DFT results

HSE06 on r2SCAN geometries predicts that an O atom (bonded to 3 In and 1 Zn; 2.88 Å from the defect) at an O vacancy holding one H (charge +1; as H on metal; the missing O was bonded to 3 In; nearest metals In at 2.0 Å, In at 2.1 Å, In at 2.8 Å, In at 3.3 Å and In at 3.7 Å) in amorphous In-Zn-O with In:Zn = 2:1 (remark: such values missed their lab check; a learned potential made the glass) has a C_Q (e²qQ/h) of ¹⁷O of -2.02 MHz.

HSE06 on r2SCAN geometries predicts that an O atom (bonded to 3 In and 1 Zn; 2.78 Å from the defect) at an O vacancy holding one H (charge +1; as H on metal; the missing O was bonded to 3 In and 1 Zn; nearest metals In at 2.0 Å, In at 2.4 Å, In at 2.5 Å, Zn at 2.9 Å and In at 3.4 Å) in non-crystalline In–Ga–Zn oxide with [In]:[Ga]:[Zn] = 5:1:3 (remark: such values missed their lab check; a learned potential made the glass; the structure isn't a minimum in HSE06) has a C_Q (e²qQ/h) of ¹⁷O of 3.58 MHz.

HSE06 on r2SCAN geometries predicts that an O atom (of a hydroxyl; neighbours In at 2.13 Å (which has 4 O), In at 2.25 Å (6 O), In at 2.40 Å (6 O); H at 0.978 Å; 0.98 Å from the defect) at an O vacancy holding two H (charge +2; as one H on metal and a hydroxyl; the missing O was bonded to 2 In and 2 Zn; nearest metals In at 1.9 Å, In at 2.1 Å, Zn at 2.4 Å, Zn at 3.1 Å and Ga at 3.6 Å) in amorphous InGaZnO4 of low density (5.53 g/cm³) (remark: such values missed their lab check; a learned potential made the glass) has a C_Q (e²qQ/h) of ¹⁷O of -5.98 MHz and an asymmetry η_Q of the quadrupole coupling tensor of 0.42.

LAK on r2SCAN geometries gives an O atom (bonded to 1 In and 3 Zn; 3.52 Å from the defect) at an O vacancy holding one H (charge -1; as H on metal; the missing O was bonded to 1 In and 3 Zn; nearest metals In at 1.4 Å, Zn at 1.8 Å, Zn at 2.1 Å, Zn at 2.7 Å and Zn at 3.3 Å) in amorphous In-Zn-O with In:Zn = 1:3 (remark: such values missed their lab check; a learned potential made the glass; it may ionize in a larger cell; metals trap two of the electrons, and in HSE06 such forms are almost never as stable as charge +1; the sign means little, as η is near 1) a C_Q (e²qQ/h) of ¹⁷O of -2.12 MHz.

HSE06 on r2SCAN geometries gives an O atom (bonded to 1 In, 1 Ga and 1 Zn; 3.50 Å from the defect) at an O vacancy (charge +2; the missing O was bonded to 2 In and 2 Zn; nearest metals Zn at 2.1 Å, In at 2.1 Å, In at 2.5 Å, Zn at 2.7 Å and Zn at 3.3 Å) in non-crystalline In–Ga–Zn oxide with [In]:[Ga]:[Zn] = 1:1:2 (remark: such values missed their lab check; a learned potential made the glass) a C_Q (e²qQ/h) of ¹⁷O of 5.13 MHz.

r2SCAN with semicore states predicts that an O atom (bonded to 1 In and 2 Ga at 1.81 to 2.17 Å) in amorphous In-Ga-O with In:Ga = 1:2 (melt-quench model no. 2, without defects) (remark: such values missed their lab check; a learned potential made the glass) has a C_Q (e²qQ/h) of ¹⁷O of 5.74 MHz.

r2SCAN predicts that an O atom (bonded to 2 In and 1 Ga at 1.90 to 2.18 Å) in non-crystalline In–Ga–Zn oxide with [In]:[Ga]:[Zn] = 1:2:1 (melt-quench model no. 2, without defects) (remark: such values missed their lab check; a learned potential made the glass) has a C_Q (e²qQ/h) of ¹⁷O of 3.79 MHz and an asymmetry η_Q of the quadrupole coupling tensor of 0.58.

r2SCAN gives an O atom (bonded to 2 In, 1 Ga and 1 Zn; 3.84 Å from the defect) at an O vacancy (charge +2; the missing O was bonded to 4 In; nearest metals In at 2.1 Å, In at 2.5 Å, In at 2.6 Å, In at 2.7 Å and Zn at 3.6 Å) in non-crystalline In–Ga–Zn oxide with [In]:[Ga]:[Zn] = 2:1:1 (remark: such values missed their lab check; a learned potential made the glass) a C_Q (e²qQ/h) of ¹⁷O of 2.48 MHz and an asymmetry η_Q of the quadrupole coupling tensor of 0.35.

LAK on r2SCAN geometries gives an O atom (bonded to 4 Ga; 2.88 Å from the defect) at an O vacancy holding two H (charge +2; as one H on metal and a hydroxyl; the missing O was bonded to 3 Ga; nearest metals Ga at 1.8 Å, Ga at 1.9 Å, Ga at 2.4 Å, Ga at 3.1 Å and Ga at 3.5 Å) in Ga2O3 in the amorphous phase (remark: such values missed their lab check; a learned potential made the glass) a C_Q (e²qQ/h) of ¹⁷O of -1.76 MHz.

LAK on r2SCAN geometries predicts that an O atom (bonded to 1 In, 1 Ga and 1 Zn; 3.62 Å from the defect) at interstitial H (charge +1; as a hydroxyl; nearest metals Zn at 2.5 Å, In at 2.5 Å, Ga at 2.5 Å, Zn at 2.6 Å and In at 2.7 Å) in non-crystalline In–Ga–Zn oxide with [In]:[Ga]:[Zn] = 1:3:2 (remark: such values missed their lab check; a learned potential made the glass) has a C_Q (e²qQ/h) of ¹⁷O of -2.11 MHz.

LAK on r2SCAN geometries predicts that an O atom (bonded to 2 In and 2 Ga; 3.35 Å from the defect) at interstitial H (charge -1; as a hydroxyl; nearest metals Ga at 2.6 Å, In at 2.6 Å, In at 2.6 Å, In at 2.7 Å and In at 3.2 Å) in amorphous In-Ga-O with In:Ga = 1:1 (remark: such values missed their lab check; a learned potential made the glass; it may ionize in a larger cell; metals trap two of the electrons, and in HSE06 such forms are almost never as stable as charge +1) has a C_Q (e²qQ/h) of ¹⁷O of -2.40 MHz.

HSE06 on r2SCAN geometries gives an O atom (of a hydroxyl; neighbours Zn at 2.16 Å (which has 5 O), In at 2.20 Å (6 O), In at 2.26 Å (6 O); H at 0.977 Å; 0.98 Å from the defect) at interstitial H (charge +1; as a hydroxyl; nearest metals Zn at 2.5 Å, Zn at 2.5 Å, In at 2.6 Å, Zn at 2.7 Å and In at 2.7 Å) in non-crystalline In–Ga–Zn oxide with [In]:[Ga]:[Zn] = 1:1:4 (remark: such values missed their lab check; a learned potential made the glass; includes a lasting rearrangement of the glass) a C_Q (e²qQ/h) of ¹⁷O of -5.62 MHz and an asymmetry η_Q of the quadrupole coupling tensor of 0.59.